First-principles data

r2SCAN ΔSCF on r2SCAN+rVV10 geometries run on p(2×2)-O/Ir(111) (0.25 ML, fcc hollow), C atom (bonded to H, 2 C and Co; one of 5 alike) of intact adsorbed CoCp(CO)2, coverage 0.98 per nm² (remark: not checked against measurements; at best metastable, as a reacted form is lower; a bond of the surface opens) finished: core-level C 1s binding-energy shift (relative to C bonded to H, 2 C and Co in gaseous CoCp(CO)2, after adding the adsorbate-free surface's work function) = -1.19 eV, initial-state part of the C 1s shift (relative to C bonded to H, 2 C and Co in gaseous CoCp(CO)2, after adding the adsorbate-free surface's work function) = 1.34 eV
harmonic transition-state theory on RPBE//rev-vdW-DF2 run on reaction Co(iPr-dad)2* → Co(CH3CH(CH3)NCHCNCH(CH3)CH3)(iPr-dad)* + H* on Co/Si-terminated CoSi(100) precovered with 0.6 iPr-dad per nm², 1.56 nm² cell, iPr-dad: 1,4-diisopropyl-1,4-diazabutadiene (remark: may be too fast, as any rise to the separated fragments isn't counted; the reactant is unbound in this method, so this means little) finished: log10 of the forward rate constant in s⁻¹ (200 °C) = 9.3, log10 of the forward rate constant in s⁻¹ (300 °C) = 10.0, log10 of the forward rate constant in s⁻¹ (400 °C) = 10.5
transition-state theory on rev-vdW-DF2//r2SCAN+rVV10 run on adsorbate-free GaAs(001)-β2(2×4), reaction H2O(g) → OH* + H* (dissociative adsorption; OH goes to the Ga atom and H to the As atom) at a threefold atom at the trench's edge and the dimer atom that it bears (bare Ga and bare As), 2.55 nm² cell (remark: r2SCAN+rVV10 missed its lab check on barriers) finished: log10 of the rate of crossing the barrier in s⁻¹ (from the gas at 1 Torr, per free site, 400 °C) = -1.0, log10 of the rate of crossing the barrier in s⁻¹ (from the gas at 1 Torr, per free site, 550 °C) = -0.3, log10 of the rate of crossing the barrier in s⁻¹ (from the gas at 1 Torr, per free site, 700 °C) = 0.2, log10 of the rate constant of crossing the barrier in s⁻¹ (from the adsorbed state, 400 °C) = 4.8, log10 of the rate constant of crossing the barrier in s⁻¹ (from the adsorbed state, 550 °C) = 6.3, log10 of the rate constant of crossing the barrier in s⁻¹ (from the adsorbed state, 700 °C) = 7.3
r²SCAN run on amorphous In-Ga-Zn oxide (In:Ga:Zn = 1:1:4), Ga atom (bonded to 4 O; 3.47 Å from the defect) at an O vacancy (charge 0; the missing O was bonded to 4 Zn; nearest metals Zn at 1.6 Å, Zn at 1.7 Å, Zn at 1.8 Å, Zn at 1.8 Å and Ga at 3.5 Å) (remark: not checked against measurements; a learned potential made the glass; with the core hole its sign may differ) finished: initial-state Ga 1s binding-energy shift (relative to its element's mean in the defect-free film) = 0.24 eV, initial-state Ga 1s binding-energy shift (relative to the same atom without the defect) = 0.00 eV
HISS run on an O vacancy with 2 N in place of 2 O beside it near the interface of amorphous Al2O3 on amorphous InGaZnO4, 2.4 Å into the amorphous InGaZnO4 from interface 1 (remark: one site in one model; involves a charge at which two N have bonded as N2 or its anion; the defect moves or rebonds away from this site; includes a wider rearrangement of the stack; an unsure charge correction; the same calculation in HSE06 missed its lab check) finished: transition level above valence band of amorphous InGaZnO4 (+6/+5) = 1.61 eV
transition-state theory on RPBE run on one adsorbed Os atom on an Zn(0001) substrate (remark: the same calculation in r2SCAN+rVV10 missed its lab check on barriers; the adatom is partly embedded, or the surface buckles under it; the prefactor is assumed, and may be tenfold off) finished: rate per path of hopping in the easiest direction (25 °C) = 2.6e-08 s⁻¹, rate per path of hopping in the easiest direction (100 °C) = 0.00040 s⁻¹, rate per path of hopping in the easiest direction (250 °C) = 26 s⁻¹, rate per path of hopping in the easiest direction (400 °C) = 13000 s⁻¹
LAK on r2SCAN geometries run on Zn₂SnO₄ (P₄₁₂₂) with Zr/(Zr+Sn) = 6.25% (7.7×10²⁰ cm⁻³), periodic array of neutral dopants, at the undoped r2SCAN lattice, no spin-orbit coupling (remark: the same calculation in HSE06 missed its lab check) finished: theoretical change in the band gap on doping (between the host-like band edges) = 0.087 eV
DD-PBE0 on HSE06 geometries run on monoclinic Ga₂O₃, defect pair of F on the O site and Li on the Ga site, charge +1, spin 1, on the Ga site with 4 O at a mean 1.84 Å and the O site with 3 Ga at a mean 1.91 Å, about Cs symmetry, nucleus: Ga with 4 O at 1.83 to 1.86 Å, 3.27 Å from the atom with the most spin finished: net spin on the atom (in its Voronoi cell) = -0.004 electrons
r2SCAN ΔSCF on r2SCAN+rVV10 geometries run on (111) face of TiN with NH filling all positions of the missing next nitrogen layer, N atom (in C6H18N3Ti; bonded to 2 C and Ti; accepting an H bond from N; one of 2 alike) of the adsorbed product of the step N-Ti(NEtMe)3* + NH3 → N-Ti(NH2)(NEtMe)2* + HNEtMe (earlier: Ti(NEtMe)4 binds at N-H and loses NEtMe as HNEtMe), coverage 1.08 per nm² (remark: not checked against measurements; an idealized termination; the product may have lower forms; the hole is probably overscreened in this small cell) finished: core-level N 1s binding-energy shift (relative to N bonded to 2 C and Ti in gaseous Ti(NEtMe)4, after adding the adsorbate-free surface's work function) = -2.28 eV, final-state (screening) part of the N 1s shift (relative to N bonded to 2 C and Ti in gaseous Ti(NEtMe)4, after adding the adsorbate-free surface's work function) = -1.53 eV
r²SCAN run on non-crystalline In-Ga oxide of metal composition In:Ga = 1:2, O atom (bonded to 1 In and 2 Ga; 3.20 Å from the defect) at an O vacancy (charge 0; the missing O was bonded to 3 Ga; nearest metals Ga at 1.6 Å, Ga at 1.7 Å, Ga at 2.3 Å, Ga at 2.9 Å and Ga at 3.1 Å) (remark: not checked against measurements; a learned potential made the glass; with the core hole its sign may differ) finished: initial-state O 1s binding-energy shift (relative to its element's mean in the defect-free film) = -0.04 eV, initial-state O 1s binding-energy shift (relative to the same atom without the defect) = -0.19 eV
TASK run on interstitial O atom in the vicinity of the a-HfO₂/a-SiO₂ interface, 1.3 Å into the amorphous HfO2 from interface 1, bonded to 3 Hf at charge +1, bonded to 1 Hf + 1 Si at charge -2 (remark: one site in one model; the glass itself may hold the carrier; includes a wider rearrangement of the stack; the defect moves or rebonds away from this site; not converged with the cell's size; its depth differs with its charge; the same calculation in HSE06 missed its lab check) finished: transition level above valence band of amorphous HfO2 (0/-2) = 0.87 eV
rev-vdW-DF2 on r2SCAN+rVV10 geometries run on B-doped silica glass with B/Si = 4/15 (simulated as Si₃₀B₈O₇₂), reaction B-O + HCl → B-Cl + H-O of one molecule with one B-O bond, lowest found in a search over such bonds (remark: the same calculation in r2SCAN+rVV10 missed its lab check on reaction energies; the glass is a bond-switching model) finished: reaction energy (from the free gas and the empty glass, negative if favourable) = -0.43 eV
r²SCAN run on InP (F-43m), ordered alloy with Sb on 1 of 8 P sites, neutral In8P7Sb cell of symmetry F-43m, in tension along [111], other stresses relaxed finished: strain energy (at 1% tensile strain) = 0.9 meV/atom, strain energy (at 2.5% tensile strain) = 5.4 meV/atom, strain energy (at 5% tensile strain) = 21.2 meV/atom, strain energy (at 7.5% tensile strain) = 46.5 meV/atom, strain energy (at 10% tensile strain) = 80.0 meV/atom, strain energy (at 12.5% tensile strain) = 119.9 meV/atom
r2SCAN on r2SCAN+rVV10 geometries run on adsorbate-free Ge(100) with buckled Ge-Ge dimers in a p(2×2) arrangement, intact adsorbed SiMe3(NHSiMe3), coverage 0.78 per nm² finished: shift of the vacuum level by the adsorbate (relative to the adsorbate-free surface) = -1.11 eV
ωB97X-D3(BJ) run on gaseous MgCl(NEtMe), name: chloro(ethylmethylamido)magnesium finished: zero-point energy = 3.033 eV
PBEsol on r2SCAN geometries run on trigonal W₂C (P-31m), vacancy-mediated Fe diffusion, on W's site, paired with a vacancy of W finished: magnetic moment of Fe (in the lowest state) = 1.39 μB
r²SCAN run on non-crystalline In-Zn oxide of metal composition In:Zn = 2:1, O atom (bonded to 2 In and 2 Zn; 2.93 Å from the defect) at an O vacancy holding two H (charge +2; as one H on metal and a hydroxyl; the missing O was bonded to 4 In; nearest metals In at 2.1 Å, In at 2.3 Å, In at 2.3 Å, In at 2.7 Å and Zn at 3.7 Å) (remark: not checked against measurements; a learned potential made the glass; without the cell's charged background, about 0.2 eV higher per unit of positive charge; with the core hole its sign may differ) finished: initial-state O 1s binding-energy shift (relative to its element's mean in the defect-free film) = -0.01 eV, initial-state O 1s binding-energy shift (relative to the same atom without the defect) = 0.21 eV
PBEsol on r2SCAN geometries run on Ga atom inserted into amorphous LaAlO₃, Fermi level at mid-gap (remark: not checked against measurements; a learned potential made the glass) finished: most stable charge state = 3 e
PBEsol ΔSCF on r2SCAN+rVV10 geometries run on Mo(110), with half a layer of O in threefold hollows (2×1), C atom (in C6H8Ru; bonded to H, 2 C and Ru; one of 4 alike) of reacted (benzene)(1,3-cyclohexadiene)ruthenium (split into C6H8Ru (on Mo and O) and C6H6 (with no bond to the surface)), coverage 0.89 per nm² (remark: not checked against measurements; other products may be lower) finished: core-level C 1s binding-energy shift (relative to C bonded to H, 2 C and Ru in gaseous Ru(C6H6)(chd), a mean over 4 such atoms, after adding the adsorbate-free surface's work function) = -0.08 eV
ωB97M-V//ωB97X-D3(BJ) run on gaseous AlMe2(iPr-amd), name: (N,N'-diisopropylacetamidinato)dimethylaluminium (remark: not checked against measurements; the ion is at best metastable; a dipole-bound anion wouldn't show in this basis) finished: adiabatic electron affinity = -0.66 eV
r2SCAN molecular dynamics run on β-Si₃N₄(0001) with 6.0 nm⁻² surface Si–H species and 6.0 nm⁻² NH, recoil ejection of H from the surface, kick along the outward normal to the H atom, which has 1 H-N bond to the surface and lies 0.37 Å below the highest atom, 1.50 nm² cell at 0 K (remark: not checked against measurements; from the kinematics of one elastic head-on hit from behind, so not a sputtering threshold) finished: minimum He ion energy to give the threshold recoil = 7.92 eV, minimum Ne ion energy to give the threshold recoil = 28.1 eV, minimum Ar ion energy to give the threshold recoil = 53.0 eV, minimum Kr ion energy to give the threshold recoil = 108 eV, minimum Xe ion energy to give the threshold recoil = 168 eV, minimum electron energy to give the threshold recoil = 2.34 keV
optB88-vdW//rev-vdW-DF2 run on dissociation of adsorbed Co(CO)₃(NO) into adsorbed Co(CO)₃ and NO on mixed Al/Co-terminated CoAl(110) precovered with 14.3 aluminum atoms per nm², 0.91 nm² cell (remark: the same calculation in rev-vdW-DF2 missed its lab check on clean surfaces' barriers; the surface itself rearranges; the layer rearranges into a lower form than its reference; an adsorbed state may be short-lived; only an estimate, as no saddle converged) finished: activation barrier from the adsorbed reactant = 0.27 eV
rev-vdW-DF2 run on F* on Cl-precovered, Si-terminated tetragonal WSi₂(112) (4.8 Cl/nm²), 1.24 nm² cell (remark: the surface itself rearranges; the layer rearranges into a higher form than its reference, and a lower one may exist) finished: net Bader charge on the adsorbate = -0.84 e, work function change on adsorption = -0.07 eV, highest harmonic wavenumber of the adsorbate = 661 cm-1
HSE06 on r2SCAN+rVV10 geometries run on nitrogen-doped polar orthorhombic Hf₀.₅Zr₀.₅O₂ (space group Pca2_1), N on 3.12% of anion sites, compensating V_O on 1.56% of O sites, (001) film at 0% biaxial strain, one quasi-random Hf16Zr16O61N2 cell, lowest unconstrained path found for polarization reversal in 32 formula units (remark: not checked against measurements; the path passes a structure below both polar states) finished: switching barrier = 42.8 meV per formula unit